Calculations on Zn incorporated on the Hg sublattice in CdHgS₂ (space group #160) (substituted fraction x = 1/7) with PBEsol yield a substitution energy of -1.22 eV. With r2SCAN+SOC, we obtain for Ti incorporated on the Hf sublattice in Be₁₇Hf₂ (space group #166) (substituted fraction x = 1/4) a substitution energy of 0.38 eV. With PBEsol, we obtain for Na incorporated on the Sc sublattice in scheelite ScVO₄ (substituted fraction x = 1/4) a substitution energy of 8.48 eV. Calculations on Sn substituting for In (site 2 of 4) in In4Ga2AsSb5 (space group P3m1) (1 in 12) with HSE06 (remark: doubtful: it includes the strain energy of another functional's geometry) yield a substitution energy of 0.91 eV. With r²SCAN, we obtain for Mg incorporated on the Al sublattice (site 4 of 6) in Al₃AsSb₂ (space group #6) (substituted fraction x = 1/12) a substitution energy of 0.33 eV. Calculations on Co incorporated on the Si sublattice (next to 4 Si) in SiSn (space group #82) (substituted fraction x = 1/15) with PBEsol yield a substitution energy of 1.02 eV. With SevenNet-l3i5 (machine-learned potential), we obtain for Te incorporated on the Se sublattice in c-Na₃PSe₄ (substituted fraction x = 1/16) a substitution energy of 0.49 eV. With PBEsol, we obtain for Br incorporated on the S sublattice (next to 1 Ag, 1 In and 2 Sb) in AgInSbS₄ (space group #74) (substituted fraction x = 1/16) a substitution energy of -0.63 eV. With PBEsol, we obtain for Ni incorporated on the Pt sublattice in Ca₂Pt₃Sn (space group #166) (substituted fraction x = 1/12) a substitution energy of 1.01 eV. Calculations on Au substituting for W in WGe2 (space group I4/mmm) (1 in 9) with SevenNet-0 (machine-learned potential) yield a substitution energy of 1.17 eV. With LDA, we obtain for Mo incorporated on the Ta sublattice in Ba₂TiTaO₆ (space group #225) (substituted fraction x = 1/4) (remark: doubtful: it includes the strain energy of another functional's geometry) a substitution energy of 2.87 eV. With BEEF-vdW, we obtain for Al incorporated on the Fe sublattice in Nb₂Fe₃Co (space group #194) (substituted fraction x = 1/18) (remark: doubtful: it includes the strain energy of another functional's geometry) a substitution energy of -0.75 eV. With r2SCAN+rVV10+SOC, we obtain for Cu incorporated on the Au sublattice in Au₁₂Ge (space group #204) (substituted fraction x = 1/24) (remark: doubtful: it includes the strain energy of another functional's geometry) a substitution energy of -0.03 eV. With LDA, we obtain for Cl incorporated on the Se sublattice (site 1 of 2) in Sc₈As₃PSe₄ (space group #166) (substituted fraction x = 1/8) (remark: doubtful: it includes the strain energy of another functional's geometry) a substitution energy of 0.30 eV. With HSE06, we obtain for Sn incorporated on the P sublattice (next to 4 In) in In₃Ga₄P₄As₃ (space group #160) (substituted fraction x = 1/12) (remark: doubtful: it includes the strain energy of another functional's geometry) a substitution energy of 2.16 eV. With r²SCAN, we obtain for La incorporated on the Y sublattice (next to 6 Zn) in YZnSn (space group #194) (substituted fraction x = 1/12) a substitution energy of 0.03 eV.